At the PBEsol level, MgCdSSe (space group #25) (+1.6% biaxial strain in the (010) plane) shows a lowest optical-branch frequency at the BZ center (negative for an imaginary mode) of 63.16 1/cm, a Tr(κ$_L$)/3 at 300 K of 8.351 W/mK and an average lattice thermal conductivity of the isotopically pure crystal at 300 K of 8.636 W/mK. According to PBEsol, Ga₂AlInS₆ (space group Cm) has a lowest optical-branch frequency at the BZ center (negative for an imaginary mode) of 65.37 1/cm, an average high-frequency dielectric constant of 7.540 and a n$_{avg}$ (long-wavelength limit, mean over directions) of 2.746. According to HSE06, TaRhNiCu (space group #119) has a lowest optical-branch frequency at the BZ center (negative for an imaginary mode) of 143.5 1/cm. According to GFN1-xTB (tight binding), 3R-MoSe2 (space group R3m) (+0.5% uniaxial strain along [1-100]) has a lowest optical-branch frequency at the BZ center (negative for an imaginary mode) of 130.3 1/cm. At the PBEsol level, Sr6SiGeO2 (space group Imm2) (at 0.5 GPa) shows a lowest optical-branch frequency at the BZ center (negative for an imaginary mode) of 14.08 1/cm. At the LDA level, Ta2CoAl3 (space group R-3m) shows a lowest optical-branch frequency at the BZ center (negative for an imaginary mode) of 102.7 1/cm. At the r2SCAN level, SrCaAg$_2$Ga$_2$ (space group #164) shows a lowest optical-branch frequency at the BZ center (negative for an imaginary mode) of 65.63 1/cm. According to PBEsol, Mg$_2$Pb$_2$S$_3$Se (space group #160) has a lowest optical-branch frequency at the BZ center (negative for an imaginary mode) of -30.58 1/cm. At the PBEsol level, InGaAs$_2$ (space group #160) shows a lowest optical-branch frequency at the BZ center (negative for an imaginary mode) of 36.16 1/cm. According to LDA, RhIn$_2$ (space group #225) has a lowest optical-branch frequency at the BZ center (negative for an imaginary mode) of 147.4 1/cm. According to PBEsol, CaMoAsO6 (space group P312) (remark: doubtful) has a lowest optical-branch frequency at the BZ center (negative for an imaginary mode) of 97.95 1/cm. At the r2SCAN level, NaBiW$_2$O$_8$ (space group #82) shows a lowest optical-branch frequency at the BZ center (negative for an imaginary mode) of 63.25 1/cm, an average high-frequency dielectric constant of 4.460, a n$_{avg}$ (long-wavelength limit, mean over directions) of 2.112 and an optical birefringence (extraordinary minus ordinary) of -0.061. At the SevenNet-0 (machine-learned potential) level, KLi2PS4 (space group I-42m) shows a lowest optical-branch frequency at the BZ center (negative for an imaginary mode) of 72.32 1/cm. At the PBEsol level, In4Sb3Bi (space group P-43m) shows a lowest optical-branch frequency at the BZ center (negative for an imaginary mode) of 29.38 1/cm. According to BLYP, CsRbCa$_2$Bi$_2$ (space group #99) has a lowest optical-branch frequency at the BZ center (negative for an imaginary mode) of 35.39 1/cm. At the vdW-DF3-opt1 level, K$_2$MgZrS$_4$ (space group #10) shows a lowest optical-branch frequency at the BZ center (negative for an imaginary mode) of 75.19 1/cm. At the PBEsol level, Cd$_3$SbBr$_2$Cl (space group #6) shows a lowest optical-branch frequency at the BZ center (negative for an imaginary mode) of 24.40 1/cm. At the r2SCAN level, Bi$_2$GeO$_5$ (space group #36) (+3% biaxial strain in the (001) plane, other dimensions held) shows a lowest optical-branch frequency at the BZ center (negative for an imaginary mode) of 38.14 1/cm, an average high-frequency dielectric constant of 4.690 and a n$_{avg}$ (long-wavelength limit, mean over directions) of 2.166. At the EAM (force field) level, Mo$_6$PtCu (space group #200) shows a lowest optical-branch frequency at the BZ center (negative for an imaginary mode) of 104.9 1/cm. According to LDA, RhPdZnAl (space group P4mm) (at 12 GPa) has a lowest optical-branch frequency at the BZ center (negative for an imaginary mode) of 145.6 1/cm. At the HSE06 level, Ge$_4$S$_7$Te (space group #160) shows a lowest optical-branch frequency at the BZ center (negative for an imaginary mode) of 54.87 1/cm. At the r2SCAN level, ZrMnCoGe (space group #216) (+3% biaxial strain in the (001) plane) shows a lowest optical-branch frequency at the BZ center (negative for an imaginary mode) of 169.4 1/cm. At the PBEsol level, Ga$_2$TaAsO$_8$ (space group #65) shows a lowest optical-branch frequency at the BZ center (negative for an imaginary mode) of -76.29 1/cm. According to PBEsol, HfPd$_2$In (space group #225) has a lowest optical-branch frequency at the BZ center (negative for an imaginary mode) of 91.60 1/cm.